{"compound": "amorphous SiO2 with 4.1 OH/nm²", "system": "band of the O-H stretch of weakly hydrogen-bonded OH bonded to Si (one mode per cell) at the reacting site after the step O-H* + SiH3(NiPr2) → O-SiH3* + HNiPr2, 1.5 nm² cell", "method": "r²SCAN+rVV10", "remark": "not checked against measurements; one small patch, and a learned potential made the glass; the product may have lower forms", "infrared intensity (per cell, field normal to the surface) [km/mol]": 5.0}